First-principles data

formula & case & theory & remark & result \\
\hline
gaseous CoMe(CO)2 & name: dicarbonyl(methyl)cobalt & G0W0@ωB97X-D3(BJ)//ωB97X-D3(BJ) & not checked against measurements & vertical ionization energy from occupied level 13 (counted from the HOMO, degenerate levels as one) 12.8 eV; vertical ionization energy from occupied level 14 (counted from the HOMO, degenerate levels as one) 15.2 eV; vertical ionization energy from occupied level 15 (counted from the HOMO, degenerate levels as one) 15.6 eV; vertical ionization energy from occupied level 16 (counted from the HOMO, degenerate levels as one) 16.6 eV; vertical ionization energy from occupied level 17 (counted from the HOMO, degenerate levels as one) 16.8 eV; vertical ionization energy from occupied level 18 (counted from the HOMO, degenerate levels as one) 19.7 eV \\
gaseous Ru(cod)(CO) & name: carbonyl(1,5-cyclooctadiene)ruthenium & G0W0@ωB97X-D3(BJ)//ωB97X-D3(BJ) & not checked against measurements & vertical ionization energy from occupied level 13 (counted from the HOMO, degenerate levels as one) 14.6 eV; vertical ionization energy from occupied level 14 (counted from the HOMO, degenerate levels as one) 14.6 eV; vertical ionization energy from occupied level 15 (counted from the HOMO, degenerate levels as one) 14.8 eV; vertical ionization energy from occupied level 16 (counted from the HOMO, degenerate levels as one) 15.4 eV; vertical ionization energy from occupied level 17 (counted from the HOMO, degenerate levels as one) 16.4 eV; vertical ionization energy from occupied level 18 (counted from the HOMO, degenerate levels as one) 17.1 eV \\
gaseous MoMeF5 & name: pentafluoro(methyl)molybdenum & G0W0@ωB97X-D3(BJ)//ωB97X-D3(BJ) & not checked against measurements & vertical ionization energy from occupied level 13 (counted from the HOMO, degenerate levels as one) 23.6 eV; vertical ionization energy from occupied level 14 (counted from the HOMO, degenerate levels as one) 36.4 eV; vertical ionization energy from occupied level 15 (counted from the HOMO, degenerate levels as one) 37.2 eV \\
gaseous TeI3 & name: tellurium triiodide & G0W0@ωB97X-D3(BJ)//ωB97X-D3(BJ) & not checked against measurements & vertical ionization energy from occupied level 13 (counted from the HOMO, degenerate levels as one) 18.7 eV; vertical ionization energy from occupied level 14 (counted from the HOMO, degenerate levels as one) 19.1 eV; vertical ionization energy from occupied level 15 (counted from the HOMO, degenerate levels as one) 21.0 eV; vertical ionization energy from occupied level 16 (counted from the HOMO, degenerate levels as one) 21.3 eV; vertical ionization energy from occupied level 17 (counted from the HOMO, degenerate levels as one) 23.0 eV \\